Simulation summary

DFT-r2SCAN gives an O atom (bonded to 2 In and 1 Ga at 1.85 to 2.14 Å) (the higher in coupling of 2 such) in InGaZnO4 (amorphous, quench rate = 270 K/ps) (pristine, quenched model 5) (remark: such values missed their lab check; a learned potential made the glass) a quadrupole coupling C_Q of ¹⁷O of 5.22 MHz and a field-gradient asymmetry η of 0.70.